Computed values

formula  case  method  remark  IR intensity gained per cell (single-line equivalent at equal height) [km/mol]
H-covered Si(001)-2×1  gain peak (mostly the Si-H stretch of SiH bonded to B and two Si) in the infrared difference spectrum (after less before, reacting groups only, field normal to the surface, 20 cm-1 line width) of the step BH3(g) + H* → BH2* + H2(g) (at a surface Si atom), 2.4 nm² cell  r2SCAN+rVV10  not checked against measurements; this method's intensities are noisy on Si and Ge, and weak ones by twofold or more; the product may have lower forms  9.0
hydroxylated α-Al2O3(0001) (15.3 bridging OH/nm²)  gain peak (mostly the O-H stretch of hydrogen-bonded OH bonded to two Al and Hf; the lower in wavenumber of 2 such) in the infrared difference spectrum (after less before, reacting groups only, field normal to the surface, 20 cm-1 line width) of the step O-HfCl3* + H2O → O-HfCl2(OH)* + HCl (earlier: HfCl4 binds at O-H and loses Cl as HCl), 1.4 nm² cell  r2SCAN+rVV10  not checked against measurements; the product may have lower forms  1.3
hydroxylated m-HfO2(-111) (2.3 terminal OH and 2.3 μ-OH per nm²)  gain peak (mostly the O-H stretch of OH bonded to two Hf) in the infrared difference spectrum (after less before, reacting groups only, field normal to the surface, 20 cm-1 line width) of the step O-H* + SiMe3(NMe2) → O-SiMe3* + HNMe2, 1.3 nm² cell  r2SCAN+rVV10  not checked against measurements; the product may have lower forms  3.4
β-Si3N4(0001) surface terminated with 6.0 NH2 and 6.0 NH per nm²  gain peak (mostly the C-H stretch of CH3 bonded to N) in the infrared difference spectrum (after less before, reacting groups only, field normal to the surface, 20 cm-1 line width) of the step N-H* + SiMe2(NMe2)2 → N-SiMe(NMe2)2* + CH4, 1.5 nm² cell  r2SCAN+rVV10  not checked against measurements; the product may have lower forms  120